ordered Al₀.₇₅In₀.₂₅N (#215) (chemically ordered, P-42m) was studied in r2SCAN, where its energy relative to the P-43m order equals 0.000 meV/atom.